Simulation summary

Crystal; Symmetry; Case; Functional; Remark; Formation energy from the elements [eV per atom]
tetragonal IrNi12Ga3; P4/mmm; -; BEEF-vdW; doubtful: it includes the strain energy of another functional's geometry; -0.19
RePtS2Se2; Pm; -; PET-OMat-S (machine-learned potential); doubtful: it includes the strain energy of another functional's geometry; -0.18
triclinic Sc2GeSe4; P1; P1 order with 50% unlike pairs; r²SCAN; -; -1.41
orthorhombic FePSe; Immm; -; PET-OMat-S (machine-learned potential); -; -0.06
In4Ta2O11; P-1; -; r²SCAN; -; -2.28
Ti5Mo3C2N2; C2; -; PET-MAD-S 1.6 (machine-learned potential); -; -0.86
orthorhombic KMg2F5; Immm; -; PBEsol; -; -3.28
HfZr2Ag3; I4/mmm; -; r²SCAN; -; 0.03